DFT results

Calculations on CH3CHCHC adsorbed on Al-terminated γ-TiAl(110) with rev-vdW-DF2 yield a net Bader charge on the adsorbate of -1.86 e, a work function change on adsorption (one adsorbate per 1.37 nm²) of -0.37 eV and a highest harmonic wavenumber of the adsorbate of 3022 cm-1.